Simulation summary

A free-standing (110) slab, 0.75 nm thick, of cubic CoSi₂ (space group Fm3̄m, cubic) (4 atomic layers, with 5 F atoms/nm² adsorbed in an ordered layer on the top face, 300 K, current along [1-10], by projection on atomic spheres) was studied in r2SCAN, where its ballistic conductance projected onto the F adsorbate, normalized to the total equals 1.0 %, its fraction of the ballistic conductance carried by layer 1 from the top (Co/Si) equals 27.1 %, its fraction of the ballistic conductance carried by layer 2 from the top (Co/Si) equals 19.5 %, its fraction of the ballistic conductance carried by layer 3 from the top (Co/Si) equals 19.6 % and its fraction of the ballistic conductance carried by layer 4 from the top (Co/Si) equals 32.8 %.
Within r2SCAN, an O atom (of a hydroxyl; neighbours Zn at 1.92 Å (which has 3 O), Zn at 2.15 Å (5 O), In at 2.18 Å (7 O); H at 0.989 Å; 0.99 Å from the defect) at interstitial H (charge -1; as a hydroxyl; nearest metals Zn at 2.5 Å, Zn at 2.6 Å, In at 2.6 Å, In at 2.8 Å and Ga at 2.9 Å) in amorphous InGaZnO4 (remark: not checked against measurements; a learned potential made the glass; metals trap two of the electrons, and in HSE06 such forms are almost never as stable as charge +1; includes a lasting rearrangement of the glass; without the cell's charged background, about 0.2 eV higher per unit of positive charge; with the core hole its sign may differ) is found to have an initial-state ΔBE(O 1s) vs. the O mean in the defect-free film of 0.07 eV and an initial-state O 1s core-level binding energy shift relative to the same atom in the defect-free structure of 0.07 eV.